Compound & Symmetry & Method & Bulk modulus [GPa] \\
\hline
stannite copper magnesium tin selenide & - & r²SCAN+rVV10 & 62 \\
Be$_{7}$Zn$_{7}$CuTlS$_{16}$ & #160 & r2SCAN & 82 \\